δ′-dititanium nitride (space group I4_1/amd) (+0.75% isotropic strain within the (001) plane) was studied in GGA-PBE, where its density of states within about 0.2 eV of the Fermi level equals 0.462 states/eV per atom, its energy relative to the unstrained cell equals 1.893 meV/atom and its mean in-plane stress, positive in tension equals 3.169 GPa.